First-principles data

formula	space group	system	method	remark	result
intermetallic IrAl	No. 221	vacancy-mediated migration of silver, on Al's site, paired with a vacancy of Al	r2SCAN	-	Bader charge of Ag in the lowest-energy configuration 0.05 e; magnetic moment of Ag in the lowest-energy state 0 μ_B; ΔV$_{rel}$ (ground state) -2.6 Å³; closest Ag-Ir contact in the lowest-energy structure 2.68 Å; closest Ag-Al contact in the lowest-energy structure 2.94 Å
4H-SiC	P63mc	interstitial W, 4H polytype, neutral	PBEsol (partly with r2SCAN force constants) + T-matrix	not checked against measurements; from a small supercell, whose images affect the defect strongly; the force constants are rough	lowest phonon scattering resonance frequency (sharp or broad) from phase-shift analysis 4.3 THz
amorphous oxide of In and Zn in the atomic ratio 2:1	-	In atom (with a share of the trapped electrons; neighbours O at 2.08, 2.09 and 2.28 Å; nearest metal Zn at 2.60 Å; 2.93 Å from the defect) at interstitial H (charge -1; as a hydroxyl; nearest metals Zn at 2.4 Å, In at 2.8 Å, In at 2.9 Å, In at 3.0 Å and In at 3.1 Å)	r2SCAN	a learned potential made the glass; metals trap two of the electrons, and in HSE06 such forms are almost never as stable as charge +1	gain ΔN$_s$ in sphere-integrated s-state occupation, referenced to the same atom in the defect-free system 0.18
Si(110) slab with the remaining surface sites capped by H atoms	-	reaction Br* + H* → HBr(g) (recombinative desorption) at two top atoms that face each other across a trough (Si-Br and Ge-H), 1.25 nm² cell	r2SCAN+rVV10	not checked against measurements	E(separated products) − E(initial state) 2.90 eV
hydroxylated m-HfO$_2$(-111) slab with 2.3 singly coordinated and 2.3 bridge-bonded OH groups per nm² of surface	-	surface Hf atom (bonded to 6 O, and to C of the adsorbate; 1.6 Å below the adsorbate-free surface's top heavy atom) beside the adsorbed product of the step O-H* + AlMe3 → O-AlMe2* + CH4, coverage 0.76 per nm²	HSE06 ΔSCF on r2SCAN+rVV10 geometries	its lab check passed, but had no case like this; its calibration, in a metal, may not carry over; the product may have lower forms; less sure for a transition metal in a compound	Hf 4f7/2 core-level binding energy (CLBE, from the surface's pre-adsorption vacuum level, aligned to one measured peak) 21.57 eV
V_O in a-In-W-O (In:W = 5:1)	-	-	r2SCAN	a learned potential made the glass; not checked against measurements; the RPA puts such levels lower in energy; single trapped electrons weren't searched, and may be lower in hybrids; leaves out sites that trap nothing; at some sites another trap is over 1 eV lower	standard deviation of the (+2/0) charge transition level over sites 0.47 eV; site-to-site variation (standard deviation) of the +2/0 level, after any energetically favourable hop at each charge 0.46 eV; site-to-site standard deviation of the ε(+2/0) charge-transition level, both charge states at the same site 0.46 eV
single Na atom adsorbed on the H-passivated Ge(100)-2×1 surface with one H per dimer atom	-	-	PBEsol	the same calculation in r2SCAN+rVV10 missed its lab check on metal adatoms; it lies within the top layers, so is no ordinary adatom	E$_{ad}$, free-atom reference (negative for exothermic adsorption) -1.199 eV
C vacancy near the interface of nitridated SiO$_2$ with the polar faces of 4H-SiC	-	5.8 Å into the 4H-SiC from interface 2, the C face, (000-1), of 4H-SiC against nitrided SiO2, at a site bonded to 4 Si	HSE06	one site in one model	net spin moment of the cell at charge +2 0.00 μ_B; d$_{min}$(Si–Si) across the vacancy, q = +2 3.20 Å